Relaxed structures from a DFT study of these cases:
- a parallel bilayer of MoSi2N4 in AbBcBbA BcCaCcB stacking; at -2% biaxial strain, sites lettered from the bottom, anions in capitals
- a parallel bilayer of MoSi2N4 midway between AbBcBbA BcCaCcB and AbBcBbA CaAbAaC stacking; at -2% biaxial strain, sites lettered from the bottom, anions in capitals
- a parallel bilayer of MoSi2N4 in AbBcBbA AbBcBbA stacking; at -2% biaxial strain, sites lettered from the bottom, anions in capitals
- a parallel bilayer of MoSi2N4 sliding from AbBcBbA BcCaCcB to AbBcBbA CaAbAaC stacking; at -2% biaxial strain, sites lettered from the bottom, anions in capitals
- a parallel bilayer of MoSi2N4 with its upper layer shifted 1/6 of the cell's long diagonal from AbBcBbA AbBcBbA stacking; at -2% biaxial strain, sites lettered from the bottom, anions in capitals
- a parallel bilayer of MoSi2N4 with its upper layer shifted 5/12 of the cell's long diagonal from AbBcBbA AbBcBbA stacking; at -2% biaxial strain, sites lettered from the bottom, anions in capitals

They can include metastable forms, forms that only their symmetry keeps from distorting, and reference structures, such as a clean host or a free molecule. Many lattices were held, and may come from another functional.

A free-standing sheet (2 Mo, 8 N and 4 Si atoms), relaxed in r2SCAN+rVV10:
14
Lattice="2.4535 -1.4165 0 2.4535 1.4165 0 0 0 32" pbc="T T F"
N 0 0 7.249
Si 1.636 0 7.769
N 1.636 0 9.5
Mo 3.271 0 10.764
N 1.636 0 12.027
Si 1.636 0 13.758
N 0 0 14.277
N 0 0 17.723
Si 1.636 0 18.242
N 1.636 0 19.973
Mo 3.271 0 21.236
N 1.636 0 22.5
Si 1.636 0 24.231
N 0 0 24.751

A free-standing sheet (2 Mo, 8 N and 4 Si atoms), relaxed in r2SCAN+rVV10 with the layers' lateral shift held:
14
Lattice="2.4535 -1.4165 0 2.4535 1.4165 0 0 0 32" pbc="T T F"
N 0.009 0 7.363
Si 1.644 0 7.883
N 1.639 0 9.614
Mo 3.274 0 10.877
N 1.636 0 12.14
Si 1.624 0 13.871
N 4.895 0 14.389
N 0.83 0 17.611
Si 2.464 0 18.129
N 2.453 0 19.86
Mo 4.087 0 21.123
N 2.45 0 22.386
Si 2.445 0 24.118
N 0.809 0 24.637

A free-standing sheet (2 Mo, 8 N and 4 Si atoms), relaxed in r2SCAN+rVV10:
14
Lattice="2.4535 -1.4165 0 2.4535 1.4165 0 0 0 32" pbc="T T F"
N 0 0 7.475
Si 1.636 0 7.994
N 1.636 0 9.725
Mo 3.271 0 10.989
N 1.636 0 12.252
Si 1.636 0 13.983
N 0 0 14.5
N 1.636 0 17.499
Si 3.271 0 18.017
N 3.271 0 19.748
Mo 0 0 21.011
N 3.271 0 22.275
Si 3.271 0 24.006
N 1.636 0 24.526

A free-standing sheet (2 Mo, 8 N and 4 Si atoms), relaxed in r2SCAN+rVV10 with the layers' lateral shift held:
14
Lattice="2.4535 -1.4165 0 2.4535 1.4165 0 0 0 32" pbc="T T F"
N 4.904 0 7.459
Si 1.632 0 7.979
N 1.634 0 9.71
Mo 3.27 0 10.973
N 1.635 0 12.236
Si 1.64 0 13.967
N 0.005 0 14.485
N 2.041 0 17.515
Si 3.677 0 18.033
N 3.68 0 19.764
Mo 0.41 0 21.027
N 3.681 0 22.29
Si 3.683 0 24.021
N 2.048 0 24.541

A free-standing sheet (2 Mo, 8 N and 4 Si atoms), relaxed in r2SCAN+rVV10 with the layers' lateral shift held:
14
Lattice="2.4535 -1.4165 0 2.4535 1.4165 0 0 0 32" pbc="T T F"
N 0 0 7.438
Si 1.635 0 7.958
N 1.635 0 9.689
Mo 3.271 0 10.952
N 1.635 0 12.216
Si 1.636 0 13.946
N 0 0 14.464
N 2.454 0 17.536
Si 4.09 0 18.054
N 4.089 0 19.784
Mo 0.818 0 21.048
N 4.089 0 22.311
Si 4.089 0 24.042
N 2.453 0 24.562

A free-standing sheet (1 Mo, 4 N and 2 Si atoms), relaxed in r2SCAN+rVV10:
7
Lattice="2.4535 -1.4165 0 2.4535 1.4165 0 0 0 32" pbc="T T F"
N 0 0 12.486
Si 1.636 0 13.005
N 1.636 0 14.736
Mo 3.271 0 16
N 1.636 0 17.264
Si 1.636 0 18.995
N 0 0 19.514

A free-standing sheet (1 Mo, 4 N and 2 Si atoms), relaxed in r2SCAN+rVV10:
7
Lattice="2.4363 -1.4165 0 2.4363 1.4165 0 0 0 21" pbc="T T F"
N 4.868 0 6.979
Si 1.623 0 7.503
N 1.628 0 9.233
Mo 3.254 0 10.5
N 1.628 0 11.767
Si 1.623 0 13.497
N 4.868 0 14.021

A free-standing sheet (1 Mo, 4 N and 2 Si atoms), relaxed in r2SCAN+rVV10:
7
Lattice="2.4707 -1.4165 0 2.4707 1.4165 0 0 0 21" pbc="T T F"
N 0.005 0 6.993
Si 1.648 0 7.508
N 1.644 0 9.24
Mo 3.289 0 10.5
N 1.644 0 11.76
Si 1.648 0 13.492
N 0.005 0 14.007

A free-standing sheet (2 Mo, 8 N and 4 Si atoms), relaxed in rev-vdW-DF2:
14
Lattice="2.4642 -1.4227 0 2.4642 1.4227 0 0 0 32" pbc="T T F"
N 0 0 7.22
Si 1.643 0 7.748
N 1.643 0 9.49
Mo 3.286 0 10.753
N 1.643 0 12.016
Si 1.643 0 13.757
N 0 0 14.285
N 0 0 17.715
Si 1.643 0 18.243
N 1.643 0 19.984
Mo 3.286 0 21.247
N 1.643 0 22.51
Si 1.643 0 24.252
N 0 0 24.78

A free-standing sheet (2 Mo, 8 N and 4 Si atoms), relaxed in rev-vdW-DF2 with the layers' lateral shift held:
14
Lattice="2.4642 -1.4227 0 2.4642 1.4227 0 0 0 32" pbc="T T F"
N 0.008 0 7.322
Si 1.651 0 7.851
N 1.646 0 9.592
Mo 3.288 0 10.855
N 1.643 0 12.118
Si 1.632 0 13.859
N 4.917 0 14.387
N 0.833 0 17.613
Si 2.474 0 18.141
N 2.464 0 19.882
Mo 4.105 0 21.145
N 2.461 0 22.408
Si 2.456 0 24.149
N 0.813 0 24.678

A free-standing sheet (2 Mo, 8 N and 4 Si atoms), relaxed in rev-vdW-DF2:
14
Lattice="2.4642 -1.4227 0 2.4642 1.4227 0 0 0 32" pbc="T T F"
N 0 0 7.437
Si 1.643 0 7.965
N 1.643 0 9.706
Mo 3.286 0 10.97
N 1.643 0 12.233
Si 1.643 0 13.974
N 0 0 14.501
N 1.643 0 17.498
Si 3.286 0 18.026
N 3.286 0 19.767
Mo 0 0 21.03
N 3.286 0 22.294
Si 3.286 0 24.035
N 1.643 0 24.563

A free-standing sheet (2 Mo, 8 N and 4 Si atoms), relaxed in rev-vdW-DF2 with the layers' lateral shift held:
14
Lattice="2.4642 -1.4227 0 2.4642 1.4227 0 0 0 32" pbc="T T F"
N 4.925 0 7.418
Si 1.64 0 7.946
N 1.641 0 9.688
Mo 3.285 0 10.951
N 1.643 0 12.214
Si 1.647 0 13.955
N 0.005 0 14.482
N 2.05 0 17.517
Si 3.693 0 18.045
N 3.696 0 19.786
Mo 0.411 0 21.049
N 3.697 0 22.312
Si 3.699 0 24.054
N 2.056 0 24.582

A free-standing sheet (2 Mo, 8 N and 4 Si atoms), relaxed in rev-vdW-DF2 with the layers' lateral shift held:
14
Lattice="2.4642 -1.4227 0 2.4642 1.4227 0 0 0 32" pbc="T T F"
N 0 0 7.401
Si 1.643 0 7.929
N 1.643 0 9.671
Mo 3.285 0 10.934
N 1.643 0 12.197
Si 1.644 0 13.938
N 0 0 14.466
N 2.465 0 17.534
Si 4.108 0 18.062
N 4.107 0 19.803
Mo 0.821 0 21.066
N 4.107 0 22.329
Si 4.107 0 24.071
N 2.464 0 24.599

A free-standing sheet (1 Mo, 4 N and 2 Si atoms), relaxed in rev-vdW-DF2:
7
Lattice="2.4642 -1.4227 0 2.4642 1.4227 0 0 0 32" pbc="T T F"
N 0 0 12.468
Si 1.643 0 12.996
N 1.643 0 14.737
Mo 3.286 0 16
N 1.643 0 17.263
Si 1.643 0 19.004
N 0 0 19.532

A free-standing sheet (1 Mo, 4 N and 2 Si atoms), relaxed in rev-vdW-DF2:
7
Lattice="2.4469 -1.4227 0 2.4469 1.4227 0 0 0 21" pbc="T T F"
N 4.889 0 6.96
Si 1.63 0 7.493
N 1.635 0 9.234
Mo 3.268 0 10.5
N 1.635 0 11.766
Si 1.63 0 13.507
N 4.889 0 14.04

A free-standing sheet (1 Mo, 4 N and 2 Si atoms), relaxed in rev-vdW-DF2:
7
Lattice="2.4814 -1.4227 0 2.4814 1.4227 0 0 0 21" pbc="T T F"
N 0.005 0 6.975
Si 1.655 0 7.498
N 1.651 0 9.24
Mo 3.303 0 10.5
N 1.651 0 11.76
Si 1.655 0 13.502
N 0.005 0 14.025

A free-standing sheet (2 Mo, 8 N and 4 Si atoms), relaxed in optB86b-vdW:
14
Lattice="2.4636 -1.4224 0 2.4636 1.4224 0 0 0 32" pbc="T T F"
N 0 0 7.22
Si 1.642 0 7.751
N 1.642 0 9.492
Mo 3.285 0 10.756
N 1.642 0 12.019
Si 1.642 0 13.761
N 0 0 14.292
N 0 0 17.708
Si 1.642 0 18.239
N 1.642 0 19.981
Mo 3.285 0 21.244
N 1.642 0 22.508
Si 1.642 0 24.249
N 0 0 24.78

A free-standing sheet (2 Mo, 8 N and 4 Si atoms), relaxed in optB86b-vdW with the layers' lateral shift held:
14
Lattice="2.4636 -1.4224 0 2.4636 1.4224 0 0 0 32" pbc="T T F"
N 0.008 0 7.32
Si 1.651 0 7.851
N 1.646 0 9.593
Mo 3.287 0 10.856
N 1.643 0 12.12
Si 1.631 0 13.861
N 4.915 0 14.392
N 0.833 0 17.608
Si 2.474 0 18.139
N 2.463 0 19.88
Mo 4.104 0 21.144
N 2.46 0 22.407
Si 2.456 0 24.149
N 0.813 0 24.68

A free-standing sheet (2 Mo, 8 N and 4 Si atoms), relaxed in optB86b-vdW:
14
Lattice="2.4636 -1.4224 0 2.4636 1.4224 0 0 0 32" pbc="T T F"
N 0 0 7.433
Si 1.642 0 7.964
N 1.642 0 9.706
Mo 3.285 0 10.969
N 1.642 0 12.233
Si 1.642 0 13.974
N 0 0 14.504
N 1.642 0 17.495
Si 3.285 0 18.026
N 3.285 0 19.768
Mo 0 0 21.031
N 3.285 0 22.294
Si 3.285 0 24.036
N 1.642 0 24.567

A free-standing sheet (2 Mo, 8 N and 4 Si atoms), relaxed in optB86b-vdW with the layers' lateral shift held:
14
Lattice="2.4636 -1.4224 0 2.4636 1.4224 0 0 0 32" pbc="T T F"
N 4.924 0 7.415
Si 1.639 0 7.946
N 1.641 0 9.688
Mo 3.284 0 10.951
N 1.642 0 12.214
Si 1.647 0 13.956
N 0.005 0 14.486
N 2.049 0 17.514
Si 3.692 0 18.044
N 3.695 0 19.786
Mo 0.411 0 21.049
N 3.697 0 22.312
Si 3.698 0 24.054
N 2.056 0 24.585

A free-standing sheet (2 Mo, 8 N and 4 Si atoms), relaxed in optB86b-vdW with the layers' lateral shift held:
14
Lattice="2.4636 -1.4224 0 2.4636 1.4224 0 0 0 32" pbc="T T F"
N 0 0 7.397
Si 1.642 0 7.928
N 1.642 0 9.67
Mo 3.285 0 10.933
N 1.642 0 12.197
Si 1.643 0 13.938
N 0 0 14.469
N 2.464 0 17.531
Si 4.107 0 18.062
N 4.106 0 19.803
Mo 0.821 0 21.067
N 4.106 0 22.33
Si 4.106 0 24.072
N 2.463 0 24.603

A free-standing sheet (1 Mo, 4 N and 2 Si atoms), relaxed in optB86b-vdW:
7
Lattice="2.4636 -1.4224 0 2.4636 1.4224 0 0 0 32" pbc="T T F"
N 0 0 12.464
Si 1.642 0 12.995
N 1.642 0 14.737
Mo 3.285 0 16
N 1.642 0 17.263
Si 1.642 0 19.005
N 0 0 19.536

A free-standing sheet (1 Mo, 4 N and 2 Si atoms), relaxed in optB86b-vdW:
7
Lattice="2.4464 -1.4224 0 2.4464 1.4224 0 0 0 21" pbc="T T F"
N 4.887 0 6.957
Si 1.63 0 7.492
N 1.635 0 9.233
Mo 3.267 0 10.5
N 1.635 0 11.767
Si 1.63 0 13.508
N 4.887 0 14.043

A free-standing sheet (1 Mo, 4 N and 2 Si atoms), relaxed in optB86b-vdW:
7
Lattice="2.4809 -1.4224 0 2.4809 1.4224 0 0 0 21" pbc="T T F"
N 0.005 0 6.971
Si 1.655 0 7.497
N 1.65 0 9.24
Mo 3.302 0 10.5
N 1.65 0 11.76
Si 1.655 0 13.503
N 0.005 0 14.029

A free-standing sheet (2 Mo, 8 N and 4 Si atoms), relaxed in LDA:
14
Lattice="2.443 -1.4105 0 2.443 1.4105 0 0 0 32" pbc="T T F"
N 0 0 7.213
Si 1.629 0 7.736
N 1.629 0 9.465
Mo 3.257 0 10.714
N 1.629 0 11.963
Si 1.629 0 13.692
N 0 0 14.214
N 0 0 17.786
Si 1.629 0 18.308
N 1.629 0 20.037
Mo 3.257 0 21.286
N 1.629 0 22.535
Si 1.629 0 24.264
N 0 0 24.787

A free-standing sheet (2 Mo, 8 N and 4 Si atoms), relaxed in LDA with the layers' lateral shift held:
14
Lattice="2.443 -1.4105 0 2.443 1.4105 0 0 0 32" pbc="T T F"
N 0.006 0 7.347
Si 1.635 0 7.87
N 1.631 0 9.599
Mo 3.259 0 10.847
N 1.629 0 12.096
Si 1.621 0 13.825
N 4.877 0 14.347
N 0.823 0 17.652
Si 2.45 0 18.175
N 2.443 0 19.904
Mo 4.07 0 21.153
N 2.441 0 22.401
Si 2.437 0 24.13
N 0.808 0 24.653

A free-standing sheet (2 Mo, 8 N and 4 Si atoms), relaxed in LDA:
14
Lattice="2.443 -1.4105 0 2.443 1.4105 0 0 0 32" pbc="T T F"
N 0 0 7.494
Si 1.629 0 8.017
N 1.629 0 9.746
Mo 3.257 0 10.995
N 1.629 0 12.244
Si 1.629 0 13.973
N 0 0 14.494
N 1.629 0 17.505
Si 3.257 0 18.028
N 3.257 0 19.756
Mo 0 0 21.005
N 3.257 0 22.254
Si 3.257 0 23.983
N 1.629 0 24.506

A free-standing sheet (2 Mo, 8 N and 4 Si atoms), relaxed in LDA with the layers' lateral shift held:
14
Lattice="2.443 -1.4105 0 2.443 1.4105 0 0 0 32" pbc="T T F"
N 4.883 0 7.47
Si 1.626 0 7.993
N 1.627 0 9.722
Mo 3.257 0 10.971
N 1.628 0 12.22
Si 1.632 0 13.948
N 0.004 0 14.47
N 2.033 0 17.53
Si 3.662 0 18.052
N 3.664 0 19.781
Mo 0.408 0 21.029
N 3.665 0 22.278
Si 3.667 0 24.007
N 2.038 0 24.53

A free-standing sheet (2 Mo, 8 N and 4 Si atoms), relaxed in LDA with the layers' lateral shift held:
14
Lattice="2.443 -1.4105 0 2.443 1.4105 0 0 0 32" pbc="T T F"
N 0 0 7.449
Si 1.628 0 7.971
N 1.628 0 9.7
Mo 3.257 0 10.949
N 1.628 0 12.198
Si 1.629 0 13.927
N 0 0 14.449
N 2.443 0 17.551
Si 4.072 0 18.073
N 4.071 0 19.802
Mo 0.814 0 21.051
N 4.071 0 22.3
Si 4.071 0 24.029
N 2.443 0 24.551

A free-standing sheet (1 Mo, 4 N and 2 Si atoms), relaxed in LDA:
7
Lattice="2.443 -1.4105 0 2.443 1.4105 0 0 0 32" pbc="T T F"
N 0 0 12.5
Si 1.629 0 13.022
N 1.629 0 14.751
Mo 3.257 0 16
N 1.629 0 17.249
Si 1.629 0 18.978
N 0 0 19.5

A free-standing sheet (1 Mo, 4 N and 2 Si atoms), relaxed in LDA:
7
Lattice="2.4259 -1.4105 0 2.4259 1.4105 0 0 0 21" pbc="T T F"
N 4.846 0 6.992
Si 1.616 0 7.52
N 1.621 0 9.248
Mo 3.24 0 10.5
N 1.621 0 11.752
Si 1.616 0 13.48
N 4.846 0 14.008

A free-standing sheet (1 Mo, 4 N and 2 Si atoms), relaxed in LDA:
7
Lattice="2.4601 -1.4105 0 2.4601 1.4105 0 0 0 21" pbc="T T F"
N 0.005 0 7.007
Si 1.641 0 7.525
N 1.636 0 9.254
Mo 3.275 0 10.5
N 1.636 0 11.746
Si 1.641 0 13.475
N 0.005 0 13.993

A free-standing sheet (2 Mo, 8 N and 4 Si atoms), relaxed in r2SCAN+rVV10 with the layers' lateral shift held:
14
Lattice="2.4535 -1.4165 0 2.4535 1.4165 0 0 0 32" pbc="T T F"
N 2.453 1.408 7.417
Si 1.635 -0.009 7.937
N 1.635 -0.004 9.668
Mo 3.271 -0.002 10.931
N 1.635 -0.001 12.195
Si 1.636 0.011 13.926
N 2.454 -1.404 14.443
N 2.454 0.342 17.557
Si 4.09 0.343 18.074
N 4.089 0.355 19.805
Mo 0.818 0.356 21.069
N 4.089 0.358 22.332
Si 4.089 0.363 24.063
N 2.453 0.363 24.583
